Computed values

Crystal, Space group, Case, Functional, Energy difference ΔE with respect to the unstrained lattice [meV atom⁻¹], ⟨σ∥⟩ (tension positive) [GPa]
HfSi8Ti3Zr4, "Pm, monoclinic", ε_biax = +1.5% in the (001) plane, PET-MAD-S 1.6 (machine-learned potential), 6.542, 4.121